zirconium aluminum carbide (Zr7Al4C10) (P-3m1), spin-orbit: if heavy; r2SCAN meta-GGA; r2SCAN resistivity of a square wire of width 8 nm at 300 K, including any spin-orbit correction: 51.7 μΩ·cm